DFT results

Compound  Space group  Case  Functional  Remark  Effective mass of electrons [m_0]
Sr3Pb5O8  I4mm, No. 107  at the lattice parameters of Ba3Pb5O8  TASK  -  0.86
C2H6Cl5SeTa  Cmc21, No. 36  (001) biaxial strain, ε = +1%  r2SCAN+D3(BJ)  doubtful  5.11
Cs3RhF6  C2/m, No. 12  ε_[010] = +1%, uniaxial  DFT-PBEsol  doubtful  2.14
Sr3AsClBr2  P4/mmm  +1% biaxial strain in the (001) plane  DFT-HSE06  -  0.41
Hg3AsI3  Pm, No. 6  -  TASK  -  0.10
C3IN  P21/m, No. 11  under 3 GPa pressure  r2SCAN+D3(BJ)  -  0.65
C4H4N6S2  C2/c, No. 15  under 2 GPa pressure  r2SCAN+rVV10  -  3.97
C17H15NO4  P1, No. 1  (001) biaxial strain, ε = -2%  rVV10  doubtful  5.26
BaCuPTe4  I-4, No. 82  -  TASK  -  1.54
Cs2PtC6N6  P-31m, No. 162  -  DFT-PBEsol  doubtful  4.93
C7H3F2N  P21/m, No. 11  under 1 GPa pressure  DFT (LDA)  -  2.11
PoPBr  P3m1, No. 156  -  TASK  -  0.24